Computed values

crystal; symmetry; system; theory; remark; surface formation energy [J/m^2]; experimental value
(110)-oriented B1 NaBr surface; -; 8.4 Å thin film; DFT-PBEsol; -; 0.29; NaBr (Fm-3m): surface energy 0.178 J/m² ((001) face, extrapolated to 0 K, cleavage or contact angle)
(001)-oriented B20 NiSi surface; -; 4.5 Å thin film; DFT-r2SCAN; doubtful: it includes the strain energy of another functional's geometry; 1.07; -
(100)-oriented Ga3As2Sb surface; I-4m2, no. 119; 4.2 Å thin film; BLYP; doubtful: it includes the strain energy of another functional's geometry; 0.27; -
(11-20)-oriented Cd5S4Te surface; R3m, no. 160; 8.4 Å thin film; DFT (LDA); doubtful: it includes the strain energy of another functional's geometry; 0.42; -
NbVP2; Imm2; (010) surface, 4.9 Å film; DFT-PBE; -; 2.65; -
(010)-oriented Ta2AsP surface; Imm2, no. 44; 6.8 Å thin film; DFT-PBE; -; 2.41; -
(100)-oriented Li2VAlO4 surface; Pmmn, no. 59; 10.1 Å thin film; PBE+U; doubtful: it includes the strain energy of another functional's geometry; 0.64; -
(110)-oriented Nb surface; -; 6.9 Å thin film; optB86b-vdW; -; 2.42; Nb (Im-3m): mean surface energy 2.1 J/m² (high temperature, near melting point)
(100)-oriented Zn3SSe2 surface; Cmc21, no. 36; 11.7 Å thin film; PBE+D3(BJ); doubtful: it includes the strain energy of another functional's geometry; 0.60; -
(110)-oriented CsRbSnBr6 surface; F-43m, no. 216; 7.9 Å thin film; PBE+D3(BJ); doubtful: it includes the strain energy of another functional's geometry; 0.20; -
(110)-oriented InAl4 surface; I4/mmm, no. 139; 4.2 Å thin film; DFT-PBE; -; 0.75; -
purple plague (AuAl2); Fm-3m, no. 225; (111) surface plane, 3.5 Å thin film; DFT-PBEsol; -; 0.99; -
(100)-oriented Cr3B4 surface; Immm, no. 71; 7.2 Å thin film; DFT-r2SCAN; doubtful: it includes the strain energy of another functional's geometry; 3.76; -
(010)-oriented PdNiSi2 surface; Pmmn, no. 59; 6.6 Å thin film; PET-OMat-S (machine-learned potential); -; 1.24; -
Al2B2N3P; Cm; (010) surface, 6.7 Å film; DFT-PBEsol; -; 1.05; -
(100)-oriented BaCu2S2 surface; I4/mmm, no. 139; 7.7 Å thin film; DFT-PBEsol; -; 0.73; -
Ti4Al2CN; P-3m1; (10-10) surface, 5.2 Å film; DFT-PBEsol; -; 2.62; -
(11-20)-oriented TiNbCN surface; R3m, no. 160; 4.6 Å thin film; DFT-PBE; doubtful: it includes the strain energy of another functional's geometry; 2.98; -
(001)-oriented SnF2 surface; P41212, no. 92; 10.7 Å thin film; RPBE; doubtful: it includes the strain energy of another functional's geometry; 0.09; -
(11-20)-oriented Si3C surface; R3m, no. 160; 3.4 Å thin film; MACE-MPA-0 (machine-learned potential); -; 0.86; -
(100)-oriented InGaSTe surface; Pmn21, no. 31; 8.2 Å thin film; DFT-PBEsol; -; 0.22; -
(110)-oriented B2 FeRh surface; Pm-3m, no. 221; 12.8 Å thin film; DFT-PBE; -; 1.91; -
(111)-oriented fluorite-type CoSi2 surface; -; 18.6 Å thin film; DFT-PBE; -; 1.47; -
Al2Cu; P-3m1; (10-10) surface, 4.9 Å film; EAM (force field); -; 1.24; -
(101)-oriented Zr2Au surface; I4/mmm, no. 139; 9.4 Å thin film; MACE-MPA-0 (machine-learned potential); -; 1.73; -
(110)-oriented SiSe2 surface; I-42d, no. 122; 6.0 Å thin film; PBE+D3; doubtful: it includes the strain energy of another functional's geometry; 0.61; -
(311)-oriented fluorite-type SrF2 surface; -; 10.4 Å thin film; WC; doubtful: it includes the strain energy of another functional's geometry; 0.87; SrF2 (fluorite, Fm-3m): surface energy 0.42 J/m² (controlled cleavage)
tetragonal scheelite BiVO4; I41/a; (001) surface, 5.8 Å film; optB86b-vdW; doubtful: it includes the strain energy of another functional's geometry; 0.56; -
(010)-oriented TiTaAgAl3 surface; Amm2, no. 38; 8.0 Å thin film; PET-MAD-S 1.6 (machine-learned potential); -; 1.95; -
(010)-oriented alpha-SnS surface; -; 4.0 Å thin film; DFT (LDA); -; 0.48; -
rock-salt ZrN; Fm-3m; (001) surface, 9.1 Å film; DFT-PBEsol; -; 1.65; -
InGaAsSb; Pmm2; (100) surface, 6.6 Å film; PET-MAD-S 1.6 (machine-learned potential); -; 0.55; -